DFT results

According to r²SCAN, Sr2Rh5Zn5 in Pmmm has a rhodium 4d occupation number per atom of 8.7, a mean energy of the filled rhodium 4d states measured from the Fermi level of -1.93 eV, a zinc 3d occupation number per atom of 10 and a mean energy of the filled zinc 3d states measured from the Fermi level of -7.20 eV.
According to r²SCAN+rVV10, Tl₂PdSe₂ in No. 55 has an absorption cross section per unit volume of a small sphere in water from 400 to 700 nm of 13 μm²/μm³ and an absorption cross section per unit volume of a small sphere in water from 700 to 1350 nm of 3.4 μm²/μm³.